K solute atom in the Σ9 (221)/[1-10] symmetric tilt GB of face-centred cubic Au, 0.77 nm² per solute atom | r²SCAN (remark: not checked against measurements) | free-surface segregation energy, ΔE_seg^FS, relative to substitutional solute in bulk Au, for the lowest-energy site on either fracture surface (negative = segregation favored) -2.66 eV